Simulation summary

Crystal & Symmetry & Case & Functional & Remark & Step formation energy E_step per unit cell along the step [meV] & E_step per unit length [meV/Å] \\
\hline
Co & Fm3̄m, cubic & type A step (close-packed edge, {100}-type riser) between (111) terraces, no reconstruction, monolayer-high, from the (112) vicinal surface with 5.7 Å wide terraces & r2SCAN+rVV10 on rescaled PBEsol geometries & this method missed its lab check & 421 & 170.1 \\